Formula  Symmetry  Case  Functional  Remark  Result
the reaction CH3CH2CH2* → CH3CH2CH* + H* on Al-terminated θ-CuAl2(001)  -  -  optB88-vdW//rev-vdW-DF2  not checked against measurements  reaction energy E_rxn, non-interacting separate adsorbates -0.02 eV
elemental rhodium  No. 225  nickel impurity atoms dissolved  optB86b-vdW on r2SCAN geometries  the same calculation in r2SCAN missed its lab check on differences between solutes  activation energy for vacancy-mediated diffusion at equilibrium, referenced to the most stable site 3.63 eV
Ga-Zn-O in the amorphous phase (Ga:Zn at. ratio 1:1)  -  Ga atom (bonded to 4 O; 3.53 Å from the defect) at interstitial H (charge -1; as a hydroxyl; nearest metals Ga at 2.3 Å, Zn at 2.5 Å, Zn at 2.8 Å, Zn at 2.9 Å and Zn at 3.0 Å)  HSE06 on r2SCAN geometries  such values missed their lab check; a learned potential made the glass; metals trap two of the electrons, and in HSE06 such forms are almost never as stable as charge +1; includes a lasting rearrangement of the glass  C_Q (e²qQ/h) of ⁷¹Ga -8.1 MHz
ZrPtGe (zirconium platinum germanide)  No. 62  r²SCAN geometry, b < a < c setting  r2SCAN + SOC  its Fermi surface is small, so slight doping could change this greatly  Fermi velocity averaged over the Fermi surface 3.02 ×10⁵ m/s
the second transition state in the aqueous cleavage of the Ga-N bond of [Ga(OH)3-NH2]⁻ (a cluster model of GaN in an alkali) by HF2⁻  -  3 further explicit waters, etchant at 1 mol/L, a path on which the metal first binds the new group; at this point: Ga-N breaks  ωB97M-V/SMD//B3LYP-D4  continuum solvation is poor at so high a charge  WBI(Ga–N_leaving) 0.11; intrinsic atomic orbital (IAO) charge on the Ga center 1.34 e; IAO partial charge of the leaving nitrogen atom -0.84 e
the gas-phase dissociative ionization e⁻ + SnH(OH)3 → SnH(OH)2⁺ + OH + 2 e⁻  -  -  CCSD(T)//ωB97X-D3(BJ)  not checked against measurements  thermochemical threshold at 0 K 11.64 eV
Fe in place of Ti at the 180° domain wall on (100) in tetragonal PbTiO3  -  with a and b clamped to SrTiO3, charge -1, defect at (0.5, 0.5, 0.5) of the non-polar parent's cell, one defect per 65 Å² of wall  LDA on r2SCAN+rVV10 geometries  not checked against measurements; uncorrected for its images' field, which can attract the wall  binding energy of the defect to the domain wall, positive for attraction 0.054 eV; absolute value of the defect energy difference between the two domains 0.002 eV
amorphous In-Ga-Zn-O (In:Ga:Zn = 3:2:1)  -  O atom (bonded to 4 In; 3.26 Å from the defect) at interstitial H (charge -1; as H on metal; nearest metals In at 1.7 Å, Zn at 2.8 Å, In at 3.1 Å, Ga at 3.2 Å and Ga at 3.2 Å)  r²SCAN  not checked against measurements; a learned potential made the glass; usually not the lowest form at this charge; without the cell's charged background, about 0.2 eV higher per unit of positive charge; with the core hole its sign may differ  O 1s binding energy shift without final-state effects, relative to the O average in the defect-free film -0.42 eV; change in the atom's initial-state O 1s binding energy on introducing the defect -0.12 eV